Computed values

Task: estimate the HSE06 on r2SCAN geometries result for an O atom (bonded to 1 In and 2 Ga at 1.85 to 2.18 Å) in amorphous 1:4:1 indium-gallium-zinc oxide (melt-quench model no. 3, without defects) (remark: such values missed their lab check; a learned potential made the glass).
Answer: ¹⁷O NMR quadrupolar coupling parameter C_Q 6.58 MHz

Task: estimate the HSE06//r2SCAN+rVV10 result for the reaction 1/2 Cl2(g) → Cl(surface) on clean C(100)-(2×1) surface of diamond, with symmetric dimers, after uptake of 4.0 Cl atoms/nm² (simulation cell with a 1.01 nm² cross-section parallel to the surface) (remark: r2SCAN+rVV10 missed its lab check on metals; r2SCAN+rVV10's magnetism here may be an artefact).
Answer: mean differential reaction energy over the range from zero to this coverage -2.05 eV and average ΔE of reaction over the coverage range from 2.0 per nm² to the present coverage -2.05 eV

Q: What does HSE06 on r2SCAN geometries give for Ta interstitial in a-Si3N4 (in charge state +2, E_F = (E_VBM + E_CBM)/2, averaged over the most favourable site per cell) (remark: not checked against measurements; a learned potential made the glass; the guest binds to a flaw of the glass in some cells)?
A: The solution energy relative to an isolated Ta atom is -5.89 eV.

Task: estimate the HSE06-D3(BJ)//r2SCAN+rVV10 result for a neutral As atom on Si's site in clean Si(001)-2×1 whose outermost atomic layer is Ge (cell cross-section 2.36 nm² parallel to the surface) (remark: r2SCAN+rVV10 missed its lab check; its electronic state is in doubt; may include the trapping of the dopant's carrier; the reference's carrier lies at the surface, so it depends on that one's depth).
Answer: energy of the atom in the second layer relative to the ninth layer -0.60 eV

Q: What does RPBE ΔSCF on r2SCAN+rVV10 geometries give for a surface Co atom (bonded to H and 9 Co, and to O of the adsorbate; 0.1 Å above the adsorbate-free surface's top heavy atom) beside the adsorbed product of the step OH* → O* + H* (earlier: OH is adsorbed alone) on adsorbate-free Co(0001) (areal coverage of 1.19 per square nanometer) (remark: its calibration, in a metal, may not carry over; the product may have lower forms; about the mean of a spin-split line)?
A: The BE(Co 2p3/2) relative to the Fermi edge with single-line experimental calibration is 778.26 eV.

Q: What does HSE06 on r2SCAN geometries give for a Ga atom (bonded to 4 O; 2.62 Å from the defect) at interstitial H (charge +1; as a hydroxyl; nearest metals Ga at 2.4 Å, Ga at 2.5 Å, Ga at 2.6 Å, Ga at 2.8 Å and Ga at 3.1 Å) in non-crystalline In-Ga oxide of metal composition In:Ga = 1:5 (remark: such values missed their lab check; a learned potential made the glass; includes a lasting rearrangement of the glass)?
A: The ⁷¹Ga quadrupole coupling C_Q (eQV_zz/h) is -9.2 MHz.

Q: What does RPBE//rev-vdW-DF2 give for the reaction H2* → 2 H* on Al/Cu-terminated η2-CuAl(001) (axes b < c < a)?
A: The forward activation barrier from the adsorbed reactant is 0.63 eV and the apparent activation energy relative to the gas-phase reactant is 0.64 eV.

Q: What does PBEsol with a finer k-mesh on r2SCAN+rVV10 geometries give for the Pt(111)/wz-Al0.67Sc0.33N(0001)/Pt(111) heterostructure under short-circuit conditions (8 cation planes thick, ordered alloy with zigzag chains of the rarer cation, fcc Pt strained to fit the film, abrupt single-domain model, with Al in place of the metal of the electrode's first plane at its top interface, at the bottom electrode) (remark: the same calculation in r2SCAN+rVV10 missed its lab check; an electrode reconstructed; includes any change in the interface's bonding)?
A: The electron barrier change ΔΦ_n upon polarization switching (away from the electrode minus toward it) is -0.37 eV.

Task: estimate the transition-state theory on RPBE with r2SCAN+rVV10's prefactor result for a single Mg adatom on bare TiC(100) (remark: the same calculation in r2SCAN+rVV10 missed its lab check on barriers).
Answer: hopping rate per path in the easiest direction at 25 °C 6.4e+08 s⁻¹, hopping rate per path in the easiest direction at 100 °C 3.1e+09 s⁻¹, hopping rate per path in the easiest direction at 250 °C 1.9e+10 s⁻¹ and hopping rate per path in the easiest direction at 400 °C 5.2e+10 s⁻¹

Q: What does r2SCAN+rVV10 give for a Cl atom (bonded to Mo; accepting an H bond from O; one of 4 alike) of intact adsorbed MoCl5 on α-cristobalite SiO2(101) with 4.9 Q³ silanols/nm² (areal coverage of 0.61 per square nanometer)?
A: The r(Cl-Mo) is 2.31 angstrom, the H···A hydrogen-bond length (accepted from O) is 2.50 angstrom and the vertical distance above the highest heavy atom of the adsorbate-free surface is 1.5 angstrom.

Task: estimate the HSE06 result for Pd at the Ga position (PdGa) in wurtzite GaN (charge q = -1, electron spin 1, symmetry ≈ Cs).
Answer: total net spin on gallium atoms 0.05 electrons, total net spin on nitrogen atoms 0.74 electrons and total net spin on palladium atoms 1.21 electrons

Task: estimate the r2SCAN result for Au at the Zr position (AuZr) in m-ZrO2 (q = -3).
Answer: net Bader charge of one zirconium atom located 3.8 Å from the centre of the defect 2.66 e, net Bader charge of one oxygen atom located 3.9 Å from the centre of the defect -1.37 e and net Bader charge of one zirconium atom located 4.0 Å from the centre of the defect 2.66 e

Task: estimate the r2SCAN result for Ru substituting for W at the tetragonal WSi2(110)/Ta-terminated WC-type TaN(0001) coincidence interface (areal solute density 1/0.71 nm⁻², commensurate 4:9 surface cells, θ = 0.2°, ε(TaN) = 3.1%, 2.3%) (remark: not checked against measurements; an idealized interface, with no sites tried inside the TaN; the host has moments that may be an artifact; the conductor would break within itself first).
Answer: bulk-to-free-surface segregation energy of a substitutional solute, bulk WSi2 to WSi2 fracture surface (negative ⇒ segregation favoured) -2.24 eV

Q: What does all-electron r2SCAN ΔSCF on r2SCAN+rVV10 geometries give for an F atom (bonded to S; F-S 1.56 Å; one of 2 alike) of gaseous sulfur tetrafluoride (SF4) (single molecule in vacuum)?
A: The ΔBE(F 1s) vs. F bonded to H in HF(g) is 0.78 eV.

Task: estimate the HSE06 result for F on O's site in amorphous In-Ga-Zn oxide (In:Ga:Zn = 2:1:3) (at an O site originally bonded to Ga at 1.78 Å, Zn at 1.88 Å, Zn at 1.97 Å) (remark: a learned potential made the glass; not checked against measurements; one site in one model).
Answer: Fermi level, counted upwards from the conduction band minimum, at which the ion takes two electrons and parts into a neutral O vacancy and a distant ion (charge +1) 0.64 eV

Task: estimate the rev-vdW-DF2 result for [CH3][N]1[Si]2[N]([CH3])[C]12[CH3]* → cyclo[C(CH3)N(CH3)SiN(CH3)]* over Ru(10-11) (remark: this method missed its lab check; a bond is so stretched that an adsorbate may be little more than its pieces; further bonds break past the saddle).
Answer: forward activation barrier from the adsorbed reactant 0.17 eV